Calculated properties

formula, system, functional, remark, IAO partial charge on Si in the ground state [e]
SiO2/Si(001) (model 3), Si atom (bonded to 1 O at 1.66 Å and 3 Si at 2.36 to 2.41 Å; 0.8 Å into the Si from the interface) in a stack, hybrid DFT (HSE06), one small model of the interface, 0.59
atomistic model 3 of SiO2 on the basal planes of 4H-SiC, Si atom (bonded to 4 C at 1.78 to 1.93 Å; 1.8 Å from the defect's centre; 1.3 Å into the 4H-SiC from the interface at the C face (000-1) of 4H-SiC) at a C dangling bond (backed by three Si) (charge -1; 0.8 Å into the 4H-SiC from the interface at the C face (000-1) of 4H-SiC) in a stack, hybrid DFT (HSE06), one small model of the interface, 1.05